DFT results

amorphous InGaZnO4 (cooled at 270 K/ps), O atom (bonded to 2 In and 2 Zn; 3.80 Å from the defect) at an O vacancy (charge +2; the missing O was bonded to 1 In, 1 Ga and 1 Zn; nearest metals In at 2.6 Å, Zn at 2.7 Å, Zn at 2.8 Å, Ga at 2.9 Å and In at 3.1 Å) by r2SCAN meta-GGA (remark: such values missed their lab check; a learned potential made the glass; includes a lasting rearrangement of the glass) => ¹⁷O C_Q 2.69 MHz, η$_{Q}$ 0.80